trigonal In3Lu2P5 (P3m1), spin polarisation off
functional: r2SCAN+rVV10
mass per unit volume: 5.28 g cm⁻³
cohesive energy of the solid: 4.17 eV atom⁻¹

tetragonal AgMg2Pd6 (P4_2/mnm)
functional: DFT (r2SCAN)
mass per unit volume: 9.50 g cm⁻³
E_hull (compound itself excluded from the hull): 12 meV/atom
cohesive energy of the solid: 3.85 eV atom⁻¹
total density of states (TDOS) at EF: 0.38 per eV per atom

triclinic Cu2O4Zr (P-1)
functional: DFT (r2SCAN)
mass per unit volume: 6.08 g cm⁻³
E_hull (compound itself excluded from the hull): 65 meV/atom
cohesive energy of the solid: 5.53 eV atom⁻¹

cubic CoF6Tl2 (F-43m)
functional: DFT (r2SCAN)
mass per unit volume: 6.51 g cm⁻³
E_hull (compound itself excluded from the hull): 60 meV/atom
cohesive energy of the solid: 3.62 eV atom⁻¹